Computed values

r2SCAN with HSE06 band edges run on 2H delafossite CuInO2, chromium replacing copper, in the growth limit that most favours this defect finished: formation energy with Fermi level in mid gap = 3.36 eV
HSE06 run on sapphire (Al2O3), magnesium replacing aluminum adjacent to magnesium replacing aluminum (remark: the host may rearrange around Mg_Al–Mg_Al(+2)) finished: binding energy (positive if they attract) (Mg_Al(+1) + Mg_Al(+1) → Mg_Al–Mg_Al(+2)) = -0.06 eV
r2SCAN with HSE06 band edges run on SrGa2Si2O8 (No. 14), aluminum replacing silicon, Wyckoff position 4e (0.06, 0.08, 0.74), at the chemical potential limit most favorable to the defect (remark: further charges may be stable) finished: formation energy with Fermi level at valence band top (charge 0) = 1.82 eV, formation energy with Fermi level at valence band top (charge -1) = 3.93 eV
r2SCAN run on B2 TaW, Mn in dilute solid solution (remark: it replaces W) finished: heat of solution at saturation = 0.40 eV, change of volume = -2.0 Å³ per solute atom, solute moment = 2.9 μB
HSE06 run on Ba2GaNbO6 (No. 225), gallium on the niobium site finished: transition level above valence band (-1/-2) = 0.89 eV, transition level below conduction band (-1/-2) = 3.92 eV
r2SCAN+rVV10 with HSE06 band edges run on antifluorite K2PtCl6 (Fm-3m), Na on K's site, in equilibrium with the phases into which the crystal would decompose finished: formation energy with Fermi level in mid gap = 0.66 eV
r2SCAN+rVV10 run on Cu2CdSiTe2Se2 (No. 42), self-localized electron (remark: no self-trapped carrier was found) finished: trapping energy = 0.00 eV
r2SCAN run on MgNH (No. 175), (11-20) surface, outermost layer 2 H, subsurface MgNH finished: calculated gap at face = 1.88 eV
r2SCAN+rVV10 with HSE06 band edges run on HgCd3Cl8 (R-3m), Y on Cd's site finished: unpaired electrons (charge +1) = 0.00, unpaired electrons (charge 0) = 1, unpaired electrons (charge -1) = 0.00
r2SCAN+U run on GdV0.875Al0.125O3 (Pnma), random alloy finished: formation energy = -3.3 eV per atom
r2SCAN+rVV10 run on Se2S (No. 5), (1 0 0) surface, outermost layer Se, subsurface S finished: tensile surface stress averaged over directions = 0.3 N/m
r2SCAN+rVV10 with HSE06 band edges run on KLaTe2 (No. 166), magnesium replacing lanthanum, in the growth limit that most favours this defect finished: formation energy with Fermi level at valence band top (charge +1) = 0.97 eV, formation energy with Fermi level at valence band top (charge 0) = 1.08 eV, formation energy with Fermi level at valence band top (charge -1) = 1.63 eV